{"compound": "K2TlIn3Br6", "space_group": "C2", "method": "r2SCAN meta-GGA", "atomic volume [Å³ per atom]": 37}
{"compound": "Cd₅MgS₆", "space_group": "R3, No. 146", "system": "with the lattice vectors of MgCd₅Se₆", "method": "r2SCAN meta-GGA", "average nearest-neighbor distance [Å]": 2.621, "mean S-site bond distance (CN = 4) [Å]": 2.643}
{"compound": "SrLi₂Te₂", "space_group": "P3̄m1, No. 164", "method": "WC", "atomic volume [Å³ per atom]": 28}
{"compound": "CsRbIn2Cl6", "space_group": "Cm", "method": "r2SCAN meta-GGA", "formation energy per atom [eV atom⁻¹]": -1.7}